{"compound": "RuIr6Ni", "space_group": "P4/mmm", "system": "neutral Ir vacancy (next to 8 Ir and 4 Ni), 32-atom cell", "method": "DFT-r2SCAN", "mean density of states in a window of roughly ±0.4 eV centred on EF [states/eV per atom]": 1.094}
{"compound": "MgGa2SnN4", "space_group": "Pm", "method": "r2SCANh", "theoretical width of the largest electronic gap close to EF [eV]": 2.083, "theoretical gap between the highest occupied and lowest unoccupied levels [eV]": 2.083}
{"compound": "orthorhombic YRhPt", "space_group": "No. 74", "system": "neutral Y vacancy (VY), 36-atom host supercell, chemical potentials taken from the elemental phases", "method": "DFT-r2SCAN", "energy of formation [eV]": 2.03}
{"compound": "MAX-phase Hf2AlC", "system": "(11-20) surface plane, 6.5 Å thick", "method": "HSE12", "remark": "doubtful: it includes the strain energy of another functional's geometry", "surface energy per unit area [J m-2]": 2.49}
{"compound": "orthorhombic Al2BiSbO8", "space_group": "No. 65", "system": "neutral Sb-on-Al antisite defect (SbAl), simulation box of 24 atoms", "method": "DFT-HSE06", "theoretical gap between the highest occupied and lowest unoccupied levels [eV]": 0.000}
{"compound": "pyrite-type CdSe2", "space_group": "No. 205", "system": "neutral Cd vacancy (VCd), in the selenium-rich limit, using a cell of 24 atoms", "method": "DFT-PBEsol", "energy of formation [eV]": 1.00}
{"compound": "monoclinic ordered MoSSe0.75Te0.25", "space_group": "No. 8", "system": "neutral Te-on-Mo antisite defect (TeMo) (site 1 of 4), simulation box of 24 atoms", "method": "r2SCAN+D3(BJ)", "theoretical width of the largest electronic gap close to EF [eV]": 0.452, "theoretical gap between the highest occupied and lowest unoccupied levels [eV]": 0.056}
{"compound": "trigonal Co11Pd3", "space_group": "No. 156", "system": "Ni at the Pd position (NiPd) (site 3 of 3), with 11.1% nickel", "method": "DFT-PBEsol", "lattice parameter a [Å]": 2.541, "c lattice constant [Å]": 28.39, "doped-site bond distance d_avg, averaged over the 12 nearest neighbours [Å]": 2.551, "relative change in volume per atom [%]": -0.980}
{"compound": "orthorhombic Ag2H2F5", "space_group": "No. 71", "system": "(1 0 0) surface plane, 7.1 Å thick", "method": "OFR2", "electron affinity [eV]": 6.42}
{"compound": "trigonal ZnCd5O6", "space_group": "No. 157", "method": "DFT-r2SCAN", "bulk modulus B [GPa]": 112}
{"compound": "orthorhombic Ti2Si3", "space_group": "No. 69", "system": "vanadium at the Ti position (11-fold site), 1-in-12 replacement", "method": "DFT-r2SCAN", "substitution energy E_sub [eV]": 1.20}
{"compound": "ordered In0.75Ga0.25Te0.25Se0.75", "system": "sheet", "method": "DFT-PBEsol", "remark": "doubtful", "electron affinity [eV]": 4.43}
{"compound": "monoclinic Hf2PtGe2", "space_group": "No. 12", "system": "(0 1 0) surface plane, 6.1 Å thick", "method": "DFT-r2SCAN", "surface energy per unit area [J m-2]": 1.92}
{"compound": "monoclinic Ti5Mo5Ge3Si3", "space_group": "No. 8", "system": "Zr at the Ti position (ZrTi) (next to 2 Ge, 2 Mo, 3 Si and 4 Ti), 1-in-10 replacement", "method": "MACE-MPA-0 (machine-learned potential)", "substitution energy E_sub [eV]": 0.04}
{"compound": "tetragonal MnFe2Ni", "space_group": "No. 99", "system": "Cu at the Ni position (CuNi), 1-in-9 replacement", "method": "DFT-r2SCAN", "mean density of states in a window of roughly ±0.4 eV centred on EF [states/eV per atom]": 0.790, "spin polarization P close to the Fermi level [%]": -15.74, "largest on-site spin moment [μ_B]": 3.131}
{"compound": "orthorhombic Mg3Sc5MnSi6", "space_group": "No. 38", "system": "dopants on nearby sites", "method": "DFT-HSE06", "mean density of states in a window of roughly ±0.4 eV centred on EF [states/eV per atom]": 0.294, "spin polarization P close to the Fermi level [%]": 10.22, "net spin magnetisation per cell [μ_B]": 7.669, "largest on-site spin moment [μ_B]": 4.279}
{"compound": "tetragonal Sr2ZnWO6", "space_group": "No. 87", "system": "(1 0 0) surface plane, 8.3 Å thick", "method": "r2SCAN+D3(BJ)-ATM", "electron affinity [eV]": 3.12}
{"compound": "FeAl6", "space_group": "Cmcm", "system": "Hf substituting for Al (site 2 of 3), 1 in 24", "method": "MACE-MPA-0 (machine-learned potential)", "substitution energy E_sub [eV]": -0.21}
{"compound": "tetragonal MgHfZrPd", "space_group": "No. 99", "system": "(1 1 0) surface plane, 11.5 Å thick", "method": "MGGAC", "mean density of states in a window of roughly ±0.2 eV centred on EF [states/eV per atom]": 0.715}
{"compound": "Cu2CoCrO4", "space_group": "C2/m", "system": "Ga substituting for Cr, 1 in 4", "method": "DFT-HSE06", "substitution energy E_sub [eV]": 1.22}
{"compound": "tetragonal Ru4Rh5", "space_group": "No. 139", "method": "HSEsol", "mean density of states in a window of roughly ±0.4 eV centred on EF [states/eV per atom]": 0.701}
{"compound": "CdSn4Se5", "system": "(001) film, ~15 Å thick ({100} of the parent cubic lattice)", "method": "DFT-PBEsol", "theoretical band gap [eV]": 0.00}
{"compound": "MnPdO4", "system": "sheet", "method": "DFT-PBEsol", "electron affinity [eV]": 6.75}
{"compound": "monoclinic LiRuBi2O6", "space_group": "No. 14", "system": "Sn at the Bi position (SnBi), 1-in-8 replacement", "method": "DFT-HSE06", "remark": "not the ground state", "theoretical width of the largest electronic gap close to EF [eV]": 1.344, "theoretical gap between the highest occupied and lowest unoccupied levels [eV]": 1.344, "net spin magnetisation per cell [μ_B]": 11, "largest on-site spin moment [μ_B]": 1.710}